crystal; symmetry; system; theory; valence band maximum below the vacuum level [eV]
CdMn2Br6; P-31m; sheet, 2 layers; rVV10; 6.17
ZnSnGe₂O₆; No. 15; (010)-oriented surface, 10.2 Å film; HISS; 7.11
Ag₂NaCl₃; No. 139; (100)-oriented surface, 9.7 Å film; DFT (PBEsol); 5.22
GaIn₃P₂Sb₂; No. 160; (112̄0)-oriented surface, 6.5 Å film; r²SCAN+D3(BJ)-ATM; 5.12
PtLa₆Se₅; No. 12; (010)-oriented surface, 6.4 Å film; DFT (r2SCAN); 2.67
ScSbTe3; Pnma; (010) surface, 8.4 Å film; DFT (r2SCAN); 5.17
TaMoVO₆; No. 113; (100)-oriented surface, 9.5 Å film; HSE12; 5.52
AgYS₂; No. 12; (100)-oriented surface, 13.0 Å film; TASK; 4.85